Computed values

Formula	Symmetry	Method	Result
Au1 I2 K3	Immm	r2SCAN+rVV10	volume 40.6 Å³ per atom
F1 O4 S1 Tl3	P4̄3m	HSE06 hybrid DFT	theoretical E_gap 3.43 eV
Ba1 Fe1 H6 Na1	F4̄3m	HSE06 hybrid DFT	max. abs. magnetic moment per Fe atom (within atomic spheres) 0.87 μB
UOBr	R-3m	r2SCAN+rVV10	theoretical E_gap 0.00 eV
Y4Sb2PTe	P2/m	r2SCAN+rVV10	L* value 65; CIELAB a* 1; CIELAB b* -1; chroma in the CIE L*a*b* colour space 1
F5 P1	P6₃/mmc	r2SCAN+SOC	magnitude of the valence-band spin splitting 0.00 meV; coefficient α of the SOC-induced valence-band spin splitting 0.00 eV Å; spin-orbit-induced spin splitting in the conduction band 0.00 meV; linear spin-splitting coefficient of the conduction band 0.00 eV Å
O6 Rh1 Tl3	R3̄	r2SCAN meta-GGA	avg. Bader charge (Tl) 1.53 e; avg. Bader charge (Rh) 1.50 e; avg. Bader charge (O) -1.02 e
Cs2 Cu2 F7 K1	I4/mmm	r2SCAN+U	volume 16.4 Å³ per atom
Hg1 Na6 Te4	Imm2	r2SCAN+rVV10	volume 29.8 Å³ per atom
ordered Ge₀.₇₅Si₀.₂₅	P4̄m2	r2SCAN shifted to the HSE06 gap	ordinary refractive index at 589 nm 4.68; index of refraction for c-polarized light (589 nm) 4.64
Cr1 Ga1 Na2 O4	P2/m	r2SCAN+U	electric field gradient (EFG) Vzz at gallium nuclei 2.31 ×10²¹ V/m²; quadrupole asymmetry parameter for gallium 0.03; Ga NQCC (absolute value) 9.54 MHz; highest Ga NQR frequency 4.77 MHz; electric field gradient (EFG) Vzz at chromium nuclei 0.91 ×10²¹ V/m²; quadrupole asymmetry parameter for chromium 0.43
La2RhPd3In2	P3m1	r2SCAN meta-GGA	nearest-neighbour Rh–In distance 2.74 Å; nearest-neighbour Pd–In distance 2.76 Å; nearest-neighbour La–Rh distance 2.98 Å; nearest-neighbour La–Pd distance 3.05 Å
In3 Pt1 Y8	P6₃mc	r2SCAN meta-GGA	nearest-neighbour Y–Pt distance 2.78 Å; nearest-neighbour Y–In distance 3.09 Å
Ca1 Ge1 Te2	P4/mmm	r2SCAN+rVV10	electron effective mass m* 0.12 m_e
Pt1 Si2 Zr2	C2/m	r2SCAN meta-GGA	ε′(633 nm) 5.0; imaginary part of the dielectric function at 633 nm 21
CeAcTaN4	Cmcm	r2SCAN shifted to the HSE06 gap	theoretical onset–gap separation (E_onset − E_gap) 0.00 eV; direct absorption edge (α = 10 μm⁻¹) 1.70 eV; linear absorption coefficient (direct transitions, 589 nm) 26 per μm; η_max of an ideal 0.5 μm thick solar cell (direct transitions only) 32.6 %